Computed values

According to DFT (r2SCAN), Ca1 Mg1 Pd1 (#62) has a ΔE_f of -0.60 eV atom⁻¹.